Formula, Case, Theory, Remark, Biaxial strain of the α-In2Se3-type In2Te3 layer [%], Magnitude of the electrostatic potential step across a lone α-In2Se3-type In2Te3 layer on this lattice [V], Biaxial strain of the GaSe layer [%]
monolayer GaSe on a polar monolayer of α-In2Se3-type In2Te3, "2×2 on √3×√3 cells, rotated by 30°, the polar layer strained to fit", r2SCAN+rVV10, not checked against measurements, 0.16, 1.003, 0.00